First-principles data

Within r2SCAN+rVV10, Ba2SbF in R-3m is found to have an E_form of -2.15 eV per atom. Within r2SCAN+rVV10, CsHf₂Zr₂N₅ in P3̄m1 is found to have a shear modulus μ of 59 GPa and a Young's modulus E of 159 GPa. Fe₆GaSb₃ in R3m was studied in r²SCAN, where its density equals 7.95 g/cm³, its formation energy with respect to competing phases equals 115 meV/atom, its atomization energy per atom equals 3.79 eV per atom and its DOS at the Fermi level equals 0.50 per eV per atom. Within r2SCAN+U ΔSCF, scaled to measurement, NaYSiO₄ in Pnma is found to have an estimated lowest 4f→5d absorption energy of Ce³⁺ of 3.45 eV. NbO(PO₄) in Pna2₁ was studied in HSE, where its theoretical Eg^dir equals 3.90 eV and its theoretical band gap including spin-orbit coupling equals 3.88 eV. The (001) surface of orthorhombic CsSnBr3 in Pnma was studied in r2SCAN+rVV10 (remark: perhaps lowered by a distortion), where its specific surface energy equals 0.15 J/m². CuAlSe2 in Pmc21 was studied in DD-r2SCANH with spin-orbit coupling, where its Eg^dir − Eg (DD-r2SCANH) equals 0.00 eV. IrSn3 in Cmce was studied in r²SCAN, where its cell volume per atom equals 21.9 Å³/atom.